{"formula": "SiH3Br* → SiH2Br* + H* on Mo(110)", "xc": "rev-vdW-DF2", "remark": "not checked against measurements", "reaction energy (each species adsorbed separately) [eV]": -0.41}
{"formula": "Ru(C2H5)(CO)(a) → Ru(CO)(a) + C2H5(a) on the ruthenium (10-15) surface", "xc": "optB88-vdW//rev-vdW-DF2", "remark": "this method puts whole depositions too far uphill", "reaction energy (each species adsorbed separately) [eV]": -0.12}
{"formula": "methylated amorphous SiO2 with 2.8 × 10¹⁴ Si-CH3/cm² and 1.4 × 10¹⁴ OH/cm² (SiOCH model)", "case": "reaction [C7H5O2]* + Ru(EtCp)2 → EtCp* + [C7H5O2]Ru(EtCp) (Ru(EtCp)2 = bis(ethylcyclopentadienyl)ruthenium) at a full inhibitor layer of benzoic acid (bound by PhCOOH + OH* → C7H5O2* + H2O; 0.7 per nm²), 1.45 nm² surface unit cell", "xc": "rev-vdW-DF2//r2SCAN+rVV10", "remark": "not checked against measurements; one patch of a glass that a learned potential made; the slab may have a lower form", "reaction energy (from the separated reactants to the separated products) [eV]": 2.70}